ordered CdSiAs0.5P1.5 (C2) was studied in r2SCAN, where its optical permittivity ε_opt equals 10.01, its frequency of the softest optical mode at the Brillouin-zone center equals 64 cm-1, its highest optical phonon frequency for q → 0 including the nonanalytic term equals 497 cm-1 and its maximum principal static relative permittivity equals 12.8.
Mg2HgF6 (P42/mnm) was studied in r2SCAN, where its optical permittivity ε_opt equals 2.33, its frequency of the softest optical mode at the Brillouin-zone center equals 38 cm-1 and its highest optical phonon frequency for q → 0 including the nonanalytic term equals 551 cm-1.
Within r2SCAN, BiCuTe2 (P3m1) is found to have an optical permittivity ε_opt of 26.71.
Lu2O2S (P-3m1) was studied in r2SCAN, where its optical permittivity ε_opt equals 4.88, its frequency of the softest optical mode at the Brillouin-zone center equals 103 cm-1 and its highest optical phonon frequency for q → 0 including the nonanalytic term equals 553 cm-1.
monocalcium silicate-walstromite was studied in r2SCAN, where its optical permittivity ε_opt equals 2.80, its minimum optical vibrational frequency equals 80 cm-1, its highest optical phonon frequency for q → 0 including the nonanalytic term equals 1103 cm-1 and its dielectric factor 1/ε∞ − 1/ε0 in the Fröhlich coupling equals 0.241.
disodium oxide (Na2O) (Fm-3m) was studied in r2SCAN0, where its optical permittivity ε_opt equals 2.54, its frequency of the softest optical mode at the Brillouin-zone center equals 250 cm-1 and its highest optical phonon frequency for q → 0 including the nonanalytic term equals 477 cm-1.
Within r2SCANh, InB3O6 (C2) is found to have an optical permittivity ε_opt of 2.58, a frequency of the softest optical mode at the Brillouin-zone center of 139 cm-1 and a highest optical phonon frequency for q → 0 including the nonanalytic term of 1597 cm-1.
Within r2SCANh, Zn3Mo2O9 (P21/m) is found to have an optical permittivity ε_opt of 3.32, a frequency of the softest optical mode at the Brillouin-zone center of 61 cm-1 and a highest optical phonon frequency for q → 0 including the nonanalytic term of 1029 cm-1.
ordered Mg0.5Cd0.5O (Pmc21) was studied in HSE06, where its optical permittivity ε_opt equals 3.46, its frequency of the softest optical mode at the Brillouin-zone center equals 68 cm-1 and its highest optical phonon frequency for q → 0 including the nonanalytic term equals 643 cm-1.
Within r2SCANh, Ca2Sn3O8 (C2/m) is found to have an optical permittivity ε_opt of 3.31, a frequency of the softest optical mode at the Brillouin-zone center of 123 cm-1 and a highest optical phonon frequency for q → 0 including the nonanalytic term of 676 cm-1.
Within r2SCAN, rock-salt BaO (Fm-3m) is found to have an optical permittivity ε_opt of 3.88, a minimum optical vibrational frequency of 103 cm-1 and a highest optical phonon frequency for q → 0 including the nonanalytic term of 404 cm-1. In the lab, BaO (Fm-3m) shows an electronic permittivity of 3.9 (from n squared).
Na4PbSi2Se6 (C2) was studied in r2SCAN, where its optical permittivity ε_opt equals 5.54.
Within r2SCAN, ordered Ta0.5Nb0.5ON (C2/m) is found to have an optical permittivity ε_opt of 7.26, a frequency of the softest optical mode at the Brillouin-zone center of 69 cm-1, a highest optical phonon frequency for q → 0 including the nonanalytic term of 1025 cm-1 and an average frequency of the IR-active modes of 235 cm-1.
Within r2SCANh, Ba3W2O9 (R-3c) is found to have an optical permittivity ε_opt of 3.78, a frequency of the softest optical mode at the Brillouin-zone center of 58 cm-1 and a highest optical phonon frequency for q → 0 including the nonanalytic term of 884 cm-1.
silver(I) orthoborate (Ag3BO3) (R-3c) was studied in r2SCAN, where its optical permittivity ε_opt equals 5.00, its frequency of the softest optical mode at the Brillouin-zone center equals 34 cm-1 and its highest optical phonon frequency for q → 0 including the nonanalytic term equals 1294 cm-1.
VSbO5 (Cc) was studied in r2SCAN, where its optical permittivity ε_opt equals 4.42, its frequency of the softest optical mode at the Brillouin-zone center equals 50 cm-1, its highest optical phonon frequency for q → 0 including the nonanalytic term equals 1071 cm-1 and its average frequency of the IR-active modes equals 175 cm-1.
Within r2SCAN, layered lithium niobite is found to have an optical permittivity ε_opt of 8.26, a frequency of the softest optical mode at the Brillouin-zone center of 71 cm-1, a highest optical phonon frequency for q → 0 including the nonanalytic term of 733 cm-1, a lowest polar phonon frequency of 227 cm-1 and a birefringence in the static limit of 1.24.
Within r2SCANh, hexagonal YGaO3 (P63cm) is found to have an optical permittivity ε_opt of 3.73, a frequency of the softest optical mode at the Brillouin-zone center of 104 cm-1 and a highest optical phonon frequency for q → 0 including the nonanalytic term of 742 cm-1.
BaY2O4 (Pnma) was studied in r2SCAN, where its optical permittivity ε_opt equals 4.00, its frequency of the softest optical mode at the Brillouin-zone center equals 56 cm-1, its highest optical phonon frequency for q → 0 including the nonanalytic term equals 583 cm-1 and its average frequency of the IR-active modes equals 206 cm-1.
Within HSE06, on the structure from r2SCAN+U, Ca2V3O8 (C2/m) is found to have an optical permittivity ε_opt of 4.33.
double perovskite Sr2GdRuO6 was studied in HSE06, on the structure from r2SCAN, where its optical permittivity ε_opt equals 4.90.
Within r2SCAN, ZrGe2O6 (Pbcn) is found to have an optical permittivity ε_opt of 4.46, a frequency of the softest optical mode at the Brillouin-zone center of 100 cm-1, a highest optical phonon frequency for q → 0 including the nonanalytic term of 830 cm-1 and an average frequency of the IR-active modes of 289 cm-1.
Cd3BeTe4 (I-42m) was studied in HSEsol, where its optical permittivity ε_opt equals 7.21, its frequency of the softest optical mode at the Brillouin-zone center equals 44 cm-1 and its highest optical phonon frequency for q → 0 including the nonanalytic term equals 446 cm-1.
Sr2MnHfO6 (I4/m) was studied in HSE06, on the structure from r2SCAN, where its optical permittivity ε_opt equals 4.89.
Within r2SCANh, AlTa2O6 (P21/c) is found to have an optical permittivity ε_opt of 5.15, a frequency of the softest optical mode at the Brillouin-zone center of 72 cm-1 and a highest optical phonon frequency for q → 0 including the nonanalytic term of 872 cm-1.
TiNb2O6 (P321) was studied in PBEsol+U, where its optical permittivity ε_opt equals 7.10, its frequency of the softest optical mode at the Brillouin-zone center equals -229 cm-1 and its highest optical phonon frequency for q → 0 including the nonanalytic term equals 792 cm-1.
Within r2SCAN, Ag2ZnSiS4 (Pc) is found to have an optical permittivity ε_opt of 5.85.
HfSnO4 (P2/c) was studied in r2SCAN, where its optical permittivity ε_opt equals 4.23, its minimum optical vibrational frequency equals 117 cm-1 and its highest optical phonon frequency for q → 0 including the nonanalytic term equals 761 cm-1.
Within r2SCANh, ordered BaZr0.125Ti0.875O3 (I4mm) is found to have an optical permittivity ε_opt of 5.02, a frequency of the softest optical mode at the Brillouin-zone center of -182 cm-1 and a highest optical phonon frequency for q → 0 including the nonanalytic term of 817 cm-1.
NdZnSbO (P4/nmm) was studied in HSEsol, where its optical permittivity ε_opt equals 9.95, its frequency of the softest optical mode at the Brillouin-zone center equals 57 cm-1 and its highest optical phonon frequency for q → 0 including the nonanalytic term equals 521 cm-1.
YCu3Te3 (R-3) was studied in r2SCAN, where its optical permittivity ε_opt equals 11.84, its frequency of the softest optical mode at the Brillouin-zone center equals 34 cm-1, its highest optical phonon frequency for q → 0 including the nonanalytic term equals 190 cm-1 and its average frequency of the IR-active modes equals 93 cm-1.
gadolinium zirconate pyrochlore was studied in HSE06, on the structure from r2SCAN, where its optical permittivity ε_opt equals 4.19.